Calculated properties

* orthorhombic Sc<sub>5</sub>SbBi<sub>4</sub> in #71: PET-OMat-S (machine-learned potential) cell volume per atom 27.1 A^3/atom